Calculated properties

sulvanite-type Cu3NbS4 | r²SCAN | shear modulus: 28 GPa | Young's modulus: 68 GPa
As1 Gd2 O8 V1 (I-4m2, #119) | r²SCAN | density: 5.76 g/cm³ | energy above competing phases: -1 meV/atom | cohesive energy: 6.10 eV/atom
CsCl-type TlCl | HSE | calculated least direct gap: 2.73 eV; vs measured: smallest direct gap = 3.41 eV (CsCl structure, 4.2 K, X6+ to X6-)
B2 Pt1 Rh5 (Pmn21, #31) | r²SCAN | magnetic moment: 0.26 μB per atom